Computed values

harmonic transition-state theory on rev-vdW-DF2 gives the reaction Ru(PhEt)(chd)* → Ru(PhEt)* + chd* on Ru(0001) precovered with 5.0 O per nm² (1.59 nm² cell, PhEt: ethylbenzene, chd: 1,3-cyclohexadiene) (remark: this method missed its lab check on clean surfaces' barriers; DFT didn't follow the whole path; may be too fast, as any rise to the separated fragments isn't counted) a log10 of the forward rate constant in s⁻¹ (200 °C) of -25.7, a log10 of the forward rate constant in s⁻¹ (300 °C) of -18.7, a log10 of the forward rate constant in s⁻¹ (400 °C) of -13.7 and a log10 of the reaction probability per collision from the gas (300 °C, if the layer doesn't block it) of -21.1.
harmonic transition-state theory on optB88-vdW//rev-vdW-DF2 gives CO* dissociation to C* and O* on the Rh(211) surface in the presence of preadsorbed oxygen (7.5 atoms/nm²) (1.07 nm² surface supercell) (remark: the same calculation in rev-vdW-DF2 missed its lab check on clean surfaces' barriers; the layer rearranges into a higher form than its reference, and a lower one may exist; the barrier may be too low, as DFT didn't follow the whole path) a log10 of the forward rate constant in s⁻¹ (200 °C) of -18.7, a log10 of the forward rate constant in s⁻¹ (300 °C) of -13.4, a log10 of the forward rate constant in s⁻¹ (400 °C) of -9.7, a log10 of the backward rate constant in s⁻¹ (300 °C, per site at unit coverages) of 1.2 and a log10 of the reaction probability per collision from the gas (300 °C, if the layer doesn't block it) of -15.8.
harmonic transition-state theory on optB88-vdW//rev-vdW-DF2 gives the surface reaction CH2NC* + O* ⟶ CHNC* + OH* on the Mo(111) slab (remark: the same calculation in rev-vdW-DF2 missed its lab check on barriers) a log10 of the forward rate constant in s⁻¹ (200 °C, per site at unit coverages) of 2.6, a log10 of the forward rate constant in s⁻¹ (300 °C, per site at unit coverages) of 4.4, a log10 of the forward rate constant in s⁻¹ (400 °C, per site at unit coverages) of 5.7 and a log10 of the backward rate constant in s⁻¹ (300 °C, per site at unit coverages) of 6.7.